Computed values

| Compound | System | Functional | Remark | Result |
|---|---|---|---|---|
| m-HfO2 | substitutional Sr impurity at the Hf site next to a substitutional Ta impurity at the Hf site, charge 0, spin 1/2, about C1 symmetry, nucleus: Hf with 7 O at 2.03 to 2.27 Å, 3.89 Å from the atom with the most spin | HSE06 | the isotropic part lacks core polarization | principal ¹⁷⁷Hf hyperfine value (smallest in size) 3.31 MHz; principal ¹⁷⁷Hf hyperfine value (middle in size) 3.40 MHz; principal ¹⁷⁷Hf hyperfine value (largest in size) 12.5 MHz |
| splitting of the SiH2-Si bond by HF at a (100)-type edge atom of a water-solvated ten-atom silicon cage with dangling bonds saturated by hydrogen | 3 further explicit waters, etchant at 1 mol/L, associative path | PBE0-D3(BJ)/SMD//B3LYP-D4 | this method missed its lab check; no saddle was found, so a constrained structure stands in for it | Gibbs energy of the second transition state relative to the separated reactants (Si-Si breaks, 25 °C) 97.1 kJ/mol |
| cluster of 3 Sn atoms on a single layer of 1T-HfS2 | lowest form found, unreacted with the surface | rev-vdW-DF2 | the same calculation in r2SCAN+rVV10 missed its lab check | binding energy per atom against isolated adatoms (positive if bound) 0.15 eV; energy to detach one atom as an isolated adatom 0.63 eV |
| reactant complex (RC) of the protolysis ScBr2I(g) + HI(g) → ScBrI2(g) + HBr(g) | singlet | PW6B95-D3(BJ)//ωB97X-D3(BJ) | not checked against measurements | enthalpy at 298 K relative to the separated reactants -59.5 kJ/mol |